* Co1 Ru1 Sc6 [#139]: PBEsol electronic density of states near the Fermi level (within about 0.2 eV) 1.326 states/eV per atom, spin polarisation in the vicinity of the Fermi level 7.08 %, shear modulus (VRH average) 28.80 GPa, Young's modulus (Voigt–Reuss–Hill average) 76.53 GPa, stiffness matrix element C11 109.5 GPa, stiffness matrix element C12 75.01 GPa
* Sc4AsSe4 [I4/m], (110) surface, 6.0 Å film: GAM electronic density of states near the Fermi level (within about 0.2 eV) 0.716 states/eV per atom
* (110)-oriented Al1 Mo1 Ni1 Ta1 surface [#216], 8.7 Å slab: LDA electronic density of states near the Fermi level (within about 0.2 eV) 0.794 states/eV per atom
* (110)-oriented Co1 Ga1 Mn1 Pt1 surface [#216], 8.4 Å slab: LDA electronic density of states near the Fermi level (within about 0.2 eV) 0.682 states/eV per atom, spin polarisation in the vicinity of the Fermi level -1.93 %, maximum local spin moment 3.818 μ_B
* (100)-oriented Pt1 Si2 Ti2 surface [#127], 12.4 Å slab: MGGAC electronic density of states near the Fermi level (within about 0.2 eV) 0.661 states/eV per atom
* (110)-oriented ordered YGa0.2Al0.8 surface [#123], 7.5 Å slab: LDA electronic density of states near the Fermi level (within about 0.2 eV) 1.102 states/eV per atom
* S2 Se2 Ta1 W1 [#8], two-dimensional crystal, 3L: r²SCAN+D3(BJ) electronic density of states near the Fermi level (within about 0.2 eV) 0.429 states/eV per atom
* (001)-oriented Mn1 V10 surface [#12], 4.9 Å slab: r²SCAN+rVV10 (remark: doubtful) electronic density of states near the Fermi level (within about 0.2 eV) 0.785 states/eV per atom, spin polarisation in the vicinity of the Fermi level -10.40 %, maximum local spin moment 2.197 μ_B
* Pd1 Rh4, (001)-oriented film, parent-cubic {110} orientation, thickness of about 14 Å, with replacement of the outermost rhodium by cobalt: PBEsol electronic density of states near the Fermi level (within about 0.2 eV) 1.566 states/eV per atom, spin polarisation in the vicinity of the Fermi level -10.63 %, maximum local spin moment 2.018 μ_B
* Co1 Ge2 La1, (001)-oriented film, thickness ≈ 8 Å, Cu substituted for the outermost Co: HSE06 electronic density of states near the Fermi level (within about 0.2 eV) 0.313 states/eV per atom
* Au1 Ir2 Mg3 Y3, (10-10)-oriented film, slab thickness of about 13 Å, indexed in the ordered cell, Y atoms nearest the surface replaced with Sc: BLYP electronic density of states near the Fermi level (within about 0.2 eV) 0.627 states/eV per atom
* (110)-oriented Bi1 Mo1 Ti4 surface [#12], 12.9 Å slab: v2-sregTM electronic density of states near the Fermi level (within about 0.2 eV) 0.882 states/eV per atom
* La1 P1 Pt2 Sn1 [#129]: HISS electronic density of states near the Fermi level (within about 0.2 eV) 0.419 states/eV per atom
* (001)-oriented Mg1 Sb1 Zr1 surface [#139], 22.1 Å slab: LDA (VWN) electronic density of states near the Fermi level (within about 0.2 eV) 0.501 states/eV per atom
* (010)-oriented Au1 Sn1 surface [#62], 10.7 Å slab: r2SCAN electronic density of states near the Fermi level (within about 0.2 eV) 0.428 states/eV per atom
* (100)-oriented Ga1 Hf1 Ti1 Zn1 surface [#119], 8.2 Å slab: HSE06 electronic density of states near the Fermi level (within about 0.2 eV) 0.696 states/eV per atom
* (100)-oriented Ga2 Ni1 Rh1 Sr1 surface [#119], 4.1 Å slab: HSE06 electronic density of states near the Fermi level (within about 0.2 eV) 0.527 states/eV per atom
* (10-10)-oriented Ga1 In2 Mg6 surface [#189], 20.8 Å slab: HSE06 (remark: doubtful: the k-mesh, or the interpolation on it, may be too coarse) electronic density of states near the Fermi level (within about 0.2 eV) 0.255 states/eV per atom
* Lu2Cu2In [P4/mbm], (100) surface, 10.9 Å film: HSE06 electronic density of states near the Fermi level (within about 0.2 eV) 0.589 states/eV per atom
* (100)-oriented Bi4 Ni1 surface [#125], 13.0 Å slab: HISS+SOC (remark: doubtful) electronic density of states near the Fermi level (within about 0.2 eV) 0.397 states/eV per atom
* (001)-oriented Ni1 Ru6 Ta5 surface [#71], 19.1 Å slab: BEEF-vdW electronic density of states near the Fermi level (within about 0.2 eV) 0.674 states/eV per atom
* (110)-oriented Ag5 Sc4 Zr1 surface [#123], 9.5 Å slab: HSE06 electronic density of states near the Fermi level (within about 0.2 eV) 0.762 states/eV per atom
* (11-20)-oriented Au1 Mn2 N1 surface [#166], 8.6 Å slab: PBEsol electronic density of states near the Fermi level (within about 0.2 eV) 0.680 states/eV per atom, spin polarisation in the vicinity of the Fermi level -19.84 %, maximum local spin moment 2.589 μ_B
* (10-10)-oriented Ge2 Hf1 Ni3 surface [#194], 10.5 Å slab: HSE06 electronic density of states near the Fermi level (within about 0.2 eV) 0.383 states/eV per atom